Calculated properties

[DFT (r2SCAN)] Ca2Fe2O5 (space group Ima2): total magnetic moment per atom = 0.00 μ_B/atom
[r²SCAN+U] FeGa7(BAs4O16)(AsO4)5 (space group C2): atomic volume = 13.4 Å^3/atom
[G0W0@r²SCAN (with r²SCAN's spin-orbit coupling added)] rhombohedral CsGeBr3 (space group R3m): theoretical direct QP gap (G₀W₀+SOC) = 1.94 eV, theoretical minimum direct gap minus fundamental gap from G0W0 with spin-orbit coupling = 0.00 eV
[r²SCAN+rVV10] Sc13Hf15N29 (space group P1): bulk modulus B = 249 GPa